Computed values

Task: estimate the DFT-LDA result for Sn₅C (space group P3m1, trigonal).
Answer: DOS within ~0.2 eV of E_F 0.210 states/eV per atom

Task: estimate the hybrid DFT (HSE06) result for HfNb (space group Cmmm).
Answer: DOS within ~0.2 eV of E_F 1.179 states/eV per atom and average v_F 5.354 10⁵ m/s

Task: estimate the DFT (r2SCAN) result for GaZn₂Sc₃ (space group P-3m1, trigonal).
Answer: DOS within ~0.2 eV of E_F 0.678 states/eV per atom

Q: What does WC give for fcc Ca (space group Fm-3m) (+3% uniaxial strain along [111])?
A: The DOS within ~0.2 eV of E_F is 1.276 states/eV per atom, the average v_F is 3.904 10⁵ m/s, the intraband plasma frequency ω_p (isotropic average) is 4.323 eV, the unscreened plasma energy in the basal plane is 4.336 eV, the ω_p ∥ c is 4.296 eV and the ρ × λ (directional average) is 12.13 10⁻¹⁶ Ω m².